{"compound": "orthorhombic calcium cobalt oxide (Ca₂CoO₃)", "space_group": "Immm", "method": "r²SCAN", "frequency of the lowest Γ-point optical mode (negative values denote imaginary frequencies) [cm⁻¹]": 117.1}
{"compound": "trigonal Ti₃Ta₂CN₄", "space_group": "P3m1", "method": "PBEsol+SOC", "net magnetic moment μ [μB/atom]": 0.09}
{"compound": "orthorhombic tantalum vanadium silicide (TaVSi)", "space_group": "Imma", "method": "r²SCAN", "formation enthalpy [eV/atom]": -0.51}
{"compound": "AlInN2", "space_group": "P-4m2", "method": "GGA-PBEsol", "remark": "doubtful", "average ε∞": 6.338, "directionally averaged long-wavelength refractive index": 2.518}